Simulation summary

| Formula | System | Functional | Remark | PE vs. resting slab + distant projectile [eV] |
|---|---|---|---|---|
| fluorinated monoclinic HfO2(-111) at a coverage of 18.3 F nm⁻² | one impact of a neutral 50 eV Ar atom, 0° incidence (along the normal), aimed 0.1 Å from the top Hf atom, passing an F 1.8 Å above the top at 0.54 Å and an Hf at the top at 0.10 Å, slab temperature 0 K, at the time the force on the projectile peaks | RPBE on r2SCAN geometries | not checked against measurements; one trajectory, not a mean | 17.16 |